First-principles data

When the gas-phase dissociation Ta(iPr)Cl4⁻ → Ta(iPr)Cl3 + Cl⁻ is calculated with ωB97M-V//ωB97X-D3(BJ) (remark: not checked against measurements), the E$_{diss}$ at 0 K is 2.47 eV.

We ran ωB97M-V//ωB97X-D3(BJ) on gas-phase elimination of the SiCl$_3$⁻ anion from Hf(SiCl$_3$)Cl$_3$⁻ to leave HfCl$_3$ (remark: not checked against measurements) and found that its E$_{diss}$ at 0 K is 1.79 eV.

We ran ωB97M-V//ωB97X-D3(BJ) on the gas-phase dissociation TaO(OMe)⁺ → Ta(OMe)⁺ + O (remark: not checked against measurements; a ground state's spin is unsure) and found that its E$_{diss}$ at 0 K is 7.30 eV.

When the reaction FCN⁺(g) → CF(g) + N⁺(g) (parent molecule: cyanogen fluoride) is calculated with ωB97M-V//ωB97X-D3(BJ) (remark: not checked against measurements), the E$_{diss}$ at 0 K is 8.70 eV.